{"compound": "GaAlN2", "space_group": "R-3m", "system": "at 12 GPa", "method": "DD-RSH-CAM", "calculated smallest direct gap [eV]": 5.351}